Compound  Space group  Case  Theory  Remark  Result
Mo2N  I41/amd  Au on N's site  RPBE on r2SCAN geometries  not checked against measurements; the host's order may not be its lowest; the perfect host can distort, which makes this less sure; the ideal crystal is unstable in this method  solution energy (against bulk Au and N2) 6.38 eV
non-crystalline In–Ga–Zn oxide with [In]:[Ga]:[Zn] = 1:3:2  -  O atom (bonded to 1 Ga and 3 Zn; 3.21 Å from the defect) at an O vacancy holding one H (charge +1; as H on metal; the missing O was bonded to 1 In, 1 Ga and 1 Zn; nearest metals Zn at 1.7 Å, Ga at 2.0 Å, In at 2.6 Å, Ga at 3.1 Å and Ga at 3.2 Å)  LAK on r2SCAN geometries  such values missed their lab check; a learned potential made the glass  quadrupole coupling C_Q of ¹⁷O -2.67 MHz